Simulation summary

crystal & system & method & remark & result \\
\hline
bare GaN(10-10) & Si atom (in Cl2HSi; bonded to H and 2 Cl, and to N of the surface) of reacted SiHCl3 (split into Cl2HSi (on Ga and N) and Cl (on Ga)), coverage 1.01 per nm² & PBEsol ΔSCF on r²SCAN+rVV10 geometries & its lab check passed, but had no case like this; other products may be lower & Si 2p3/2 core-level binding energy (CLBE, from the surface's pre-adsorption vacuum level, aligned to one measured peak) 107.38 eV \\
bare β-Si3N4(0001) & surface Si atom (bonded to 3 N, and to Ru of the adsorbate; 0.2 Å below the adsorbate-free surface's top heavy atom) beside intact adsorbed Ru(EtCp)2, coverage 0.67 per nm² & PBEsol ΔSCF on r²SCAN+rVV10 geometries & its lab check passed, but had no case like this; the surface is metastable, as it has a lower form; partly dissociated, with a bond stretched by over 18% & Si 2p3/2 core-level binding energy (CLBE, from the surface's pre-adsorption vacuum level, aligned to one measured peak) 106.30 eV; Si 2p3/2 binding energy shift relative to the substrate peak -0.43 eV \\